First-principles data

At the optB88-vdW on rev-vdW-DF2 geometries level, an ordered monolayer of the alkyne C20H38 (R-C≡CH → RCC* + ½ H2, R = octadecyl) on clean Pt(111) (remark: this kind of calculation missed its lab check; at one density or more, includes a rearrangement of the surface) shows a packing density with the lowest energy per molecule (out of 3.75, 4.28 and 5) of 3.75 molecules/nm².
According to rev-vdW-DF2, an ordered monolayer of the carboxylic acid C5H10O2 (R-COOH → RCOO* + H*, R = butyl, H* on a surface anion) on bare AlN(10-10) (remark: this kind of calculation missed its lab check) has a packing density with the lowest energy per molecule (out of 2.59, 3.24 and 4.32) of 2.59 molecules/nm².
According to r2SCAN+rVV10 on rev-vdW-DF2 geometries, an ordered monolayer of the thiol C11H22S (R-SH → RS* + H*, R = undec-10-enyl, H* on a surface anion) on HfO2(001) (monoclinic, clean surface) (remark: this kind of calculation missed its lab check; at one density or more, includes a rearrangement of the surface) has a packing density with the lowest energy per molecule (out of 2.53 and 3.79) of 2.53 molecules/nm².
According to r2SCAN+rVV10 on rev-vdW-DF2 geometries, an ordered monolayer of the carboxylic acid C13H10O2 (R-COOH → RCOO* + ½ H2, R = biphenyl-4-yl) on clean Ir(111) (remark: this kind of calculation missed its lab check) has a packing density with the lowest energy per molecule (out of 3.93, 4.49 and 5.24) of 4.49 molecules/nm².
At the BEEF-vdW on rev-vdW-DF2 geometries level, an ordered monolayer of the phosphonic acid C11H23O3P (R-PO(OH)2 → RPO3H* + ½ H2, R = undec-10-enyl) on clean W(110) (remark: this kind of calculation missed its lab check) shows a packing density with the lowest energy per molecule (out of 3.54, 4.04 and 4.72) of 4.72 molecules/nm².
At the optB88-vdW on rev-vdW-DF2 geometries level, an ordered monolayer of the amine C4H11N (R-NH2 → RNH2*, R = butyl) on pristine ZrN(100) (remark: this kind of calculation missed its lab check) shows a packing density with the lowest energy per molecule (out of 3.18, 3.82 and 4.77) of 3.18 molecules/nm².
According to BEEF-vdW on rev-vdW-DF2 geometries, an ordered monolayer of the phosphonic acid C12H11O3P (R-PO(OH)2 → RPO3H* + H*, R = biphenyl-4-yl, H* on a surface anion) on uncoated wurtzite-phase ZnO (10-10) (remark: this kind of calculation missed its lab check; at one density or more, protons moved, so the layer isn't quite the equation's product) has a packing density with the lowest energy per molecule (out of 2.39, 2.98 and 3.98) of 2.98 molecules/nm².
At the r2SCAN+rVV10 on rev-vdW-DF2 geometries level, an ordered monolayer of the alcohol C10H5F17O (R-OH → RO* + H*, R = 1H,1H,2H,2H-perfluorodecyl, H* on a surface anion) on adsorbate-free β-phase Ga2O3(010) (remark: this kind of calculation missed its lab check; at one density or more, includes a rearrangement of the surface) shows a packing density with the lowest energy per molecule (out of 1.46 and 2.91) of 1.46 molecules/nm².